{"compound": "thermal ALD of IrSi on Si-terminated IrSi(011) (axes b < a < c) from Ir(Me-amd)(CO)2, then Si3H8", "system": "doses: 10 Pa for 2 s then 100 Pa for 10 s, with 5 s purges, Me-amd: N,N'-dimethylacetamidinate", "method": "a mean-field microkinetic model on rev-vdW-DF2 (worse than guessing on published processes)", "remark": "this model missed its lab check; growth from the precursor alone may be false; the precursor already loosens a ligand as it lands; the model has no sink for the precursor's carbon, so any that stays limits growth; unlimited, CVD-like growth from an endless supply of gas, off the film's composition, with solid C favoured", "net Ir loading per cycle at T = 300 °C [atoms/nm²]": 120, "net Si loading per cycle at T = 300 °C [atoms/nm²]": 200, "net Ir loading per cycle at T = 400 °C [atoms/nm²]": 3200, "net Si loading per cycle at T = 400 °C [atoms/nm²]": 5300}
{"compound": "O-deficient, Be-doped monoclinic HfO₂ (P21/c), 6.25% of cation sites holding Be and 3.12% of O sites empty for charge neutrality", "system": "stress-free, one quasi-random Hf30Be2O62 cell", "method": "r2SCAN+rVV10", "remark": "not checked against measurements", "shortest lattice parameter of the pseudocubic cell [Å]": 5.110, "intermediate pseudocubic lattice parameter [Å]": 5.137, "largest pseudocubic lattice parameter [Å]": 5.295}
{"compound": "Si2ON2", "space_group": "Cmc21", "system": "La on Si's site, with the pure elements as reservoirs", "method": "HSE06 hybrid DFT", "remark": "a hybrid suits this metal reservoir poorly; not checked against measurements", "formation energy (E_F = E_g/2) [eV]": 2.74, "most stable charge state with the Fermi level at midgap [e]": -1, "defect formation energy ΔH_D,q (q = 0, E_F = E_V) [eV]": 4.13, "defect formation energy ΔH_D,q (q = -1, E_F = E_V) [eV]": 6.03, "defect formation energy ΔH_D,q (q = -3, E_F = E_V) [eV]": 18.29}
{"compound": "CH₂CCH* → CHCCH* + H* on the N-terminated ε-TaN(101̄1) surface", "method": "harmonic transition-state theory on rev-vdW-DF2", "remark": "this method missed its lab check on barriers", "log10(k_1/s⁻¹), forward step, T = 200 °C": -3.0, "log10(k_1/s⁻¹), forward step, T = 300 °C": -0.1, "log10(k_1/s⁻¹), forward step, T = 400 °C": 2.0, "log10 of the reverse rate constant in s⁻¹ at 300 °C, per site at unit coverages": 1.2}
{"compound": "bare Cu(111) versus amorphous HfO2 with 6.7 OH per nm²", "system": "initial uptake of (cyclopentadienyl)tris(dimethylamido)hafnium after the inhibitor pyrrole (100 Pa; a full layer wherever it stays), precursor at 10 Pa", "method": "transition-state theory on r2SCAN+rVV10 (no better than guessing on published processes)", "remark": "this method missed its lab check on sticking probabilities; first steps on ideal surfaces, not a film's selectivity; one patch of a glass that a learned potential made; this approach missed its lab check on selectivity; uptake on Cu(111) is rough; uptake on HfO2 is rough", "log10 of the ratio of the uptake rate on Cu(111) to that on HfO₂ at 150 °C": -7.0}
{"compound": "reaction MoO2Cl2(g) + 5/3 Si3H8(g) → MoSi2(s) + SiCl2(g) + 2 SiO(g) + 20/3 H2(g)", "method": "r2SCAN+rVV10//rev-vdW-DF2", "remark": "this method missed its lab check, putting depositions too far uphill", "ΔE_rxn (electronic) [eV]": 1.76, "ΔG_rxn (200 °C, each gas at 1 bar) [eV]": -2.33, "ΔG_rxn (300 °C, each gas at 1 bar) [eV]": -3.09, "ΔG_rxn (400 °C, each gas at 1 bar) [eV]": -3.87}
{"compound": "the reaction CH3CNHC* → CH3CNC* + H* on Ru(0001)", "method": "non-spin-polarized r2SCAN+rVV10//rev-vdW-DF2 in VASP", "remark": "the same calculation in rev-vdW-DF2 missed its lab check; these minima needn't be the lowest", "activation barrier of the forward step, referenced to the local minimum just before the saddle point [eV]": 1.090, "activation energy for the back reaction from the local minimum just after the saddle point [eV]": 0.880}
{"compound": "wurtzite-type AlN with Y substituting 16.7% of the cations in c-axis-oriented columns", "system": "stress-free, Al40Y8N48 cell, single domain", "method": "DFT-LDA", "remark": "the same calculation in r2SCAN+rVV10 missed its lab check", "piezoelectric tensor component d33 [pm/V]": 9.0, "piezoelectric tensor component d31 [pm/V]": -3.8, "piezoelectric tensor component d15 [pm/V]": -4.5, "d33,f (clamped film, along c) [pm/V]": 6.07}
{"compound": "gas-phase dissociative ionization e⁻ + Nb(NtBu)Cl → Nb(NtBu) + Cl⁺ + 2 e⁻", "method": "PBE0-D3(BJ)//ωB97X-D3(BJ)", "remark": "not checked against measurements", "E_th (thermochemical, 0 K) [eV]": 17.61}
{"compound": "otherwise H-covered Si(001)-2×1", "system": "reaction SiH2Cl2(g) → SiH2Cl* + Cl* (dissociative adsorption; SiH2Cl goes to the Si atom and Cl to the Sb atom) at the two atoms of one dimer (bare Si and bare Sb), 2.36 nm² cell", "method": "HSE06-D3(BJ)//r2SCAN+rVV10 with a ωB97M-V cluster correction", "remark": "r2SCAN+rVV10 missed its lab check on barriers; other bonds change too; the surface rearranged as it relaxed", "energy barrier measured from the start of the path [eV]": 1.33, "apparent activation energy (TS relative to the separated reactants) [eV]": 0.89, "E_a,rev [eV]": 0.91, "overall kinetic barrier (largest cumulative energy climb between any state and a later one) [eV]": 1.33}
{"compound": "gaseous HfCpF", "system": "name: (cyclopentadienyl)fluorohafnium", "method": "ωB97M-V//ωB97X-D3(BJ)", "remark": "spin-contaminated", "S–T gap E_triplet − E_singlet (without ZPVE) [eV]": 0.28}
{"compound": "gas-phase formation of Zr(SiHCl₂)Cl₃ and HCl from ZrCl₄ and SiH₂Cl₂ by silylation", "method": "ωB97X-D3(BJ)", "R_Zr–Cl (reacting bond in reactant 1) [Å]": 2.31, "BO_Mayer(Zr–Cl) of the reacting bond in reactant 1": 1.12, "Zr partial charge in the first reactant (Hirshfeld scheme) [e]": 0.63, "reacting H-Si bond distance in reactant 2 [Å]": 1.47, "Mayer bond order in reactant 2 of the H–Si bond involved in the reaction": 0.94}